First-principles data

Formula, Symmetry, System, Theory, Theoretical Eg [eV]
hexagonal CsMgBr3 (10-10) surface, P63/mmc, slab thickness = 13.1 Å, HISS, 5.90
Ca4IrCu, C2/c, "(001) surface, 10.6 Å film", hybrid DFT (HSE06), 0.00
PdAuIn2, -, "(110)-cut slab, thickness ≈ 12 Å", hybrid DFT (HSE06), 0.00
monoclinic Au8CuGe2 (0 1 0) surface, C2/m, slab thickness = 16.0 Å, DFT-LDA, 0.00